DFT results

Crystal; Space group; System; Theory; Result
rhombohedral In3Ga4P6As; R3m; +3% biaxial strain in the (0001) plane; PET-OMAD-S (machine-learned potential); volume 23.7 Å³/atom
tetragonal CSi4; I4_1/amd; -; r2SCAN; volume 15.8 Å³/atom
In3AuAl3Ge2; P-62m; -1.2% biaxial strain in the (10-10) plane; r2SCAN; calculated band gap 0.00 eV
tetragonal Sr2NiO3F; P4/nmm; -; PET-OMat-S (machine-learned potential); bulk modulus 91 GPa